First-principles data

La2Cu2O5 in C2/c by r2SCAN+U → formation energy -2.44 eV per atom
zinc selenite (ZnSeO3) in Pnma by DFT (r2SCAN) → average QTAIM atomic volume of Zn 9.2 Å^3, average QTAIM atomic volume of Se 11.9 Å^3, average QTAIM atomic volume of O 12.1 Å^3
La2Fe4Co13 in R3m by DFT (r2SCAN) → unscreened plasma frequency 2.90 eV, root mean square (RMS) electron velocity on the Fermi surface 2.32 ×10⁵ m/s, interconnect figure of merit ρλ 21.0 ×10⁻¹⁶ Ω m², plasma frequency along the direction where it is lowest 2.85 eV, largest principal plasma frequency 3.01 eV, product of resistivity and electron mean free path along the most favourable axis 19.7 ×10⁻¹⁶ Ω m²
Sc3O2F5 in Pnma by DFT (r2SCAN) → formation energy -4.14 eV per atom
Sr2CaAs2 in Ibam by r2SCAN+rVV10 → minimum calcium–arsenic bond distance d_min 2.90 angstrom, minimum strontium–arsenic bond distance d_min 3.07 angstrom
Ba2ZrW2N6 in R-3m by DFT (r2SCAN) → splitting of the top two valence bands 0.37 eV
LaSnSb2 in P4/nmm by r2SCAN+rVV10 → R at λ = 450 nm 60 %, R at λ = 550 nm 57 %, R at λ = 633 nm 60 %, R at λ = 650 nm 60 %
AcAlV2O8 in P-3m1 by r2SCAN + SOC → spin-orbit-induced spin splitting in the valence band 0.00 meV, α (VB spin splitting) 0.00 eV Å, CB spin splitting 0.00 meV, CB spin-splitting coefficient α 0.00 eV Å
RbMgNpBr6 in P-31c by r2SCAN+U → magnetic polarization J 0.14 T
MoRu2 in C2/m, recoil-free γ-ray resonance absorption by ruthenium-99 by DFT (r2SCAN) → average isomer shift relative to Ru metal 0.06 mm/s
Sc2HfPt3 in Immm by DFT (r2SCAN) → average QTAIM atomic volume of Sc 10.8 Å^3, average QTAIM atomic volume of Hf 12.1 Å^3, average QTAIM atomic volume of Pt 25.9 Å^3
WPt8 in I4/mmm by DFT (r2SCAN) → unscreened intraband plasma energy 5.32 eV, minimum unscreened ħω_p over polarizations 5.21 eV, plasmonic quality factor −ε_1/ε_2 at 633 nm 0.31, solar energy absorption of an opaque layer 29 %, T_lum (film thickness 10 nm) 10 %, width of the photon-energy range with hyperbolic dispersion 0.00 eV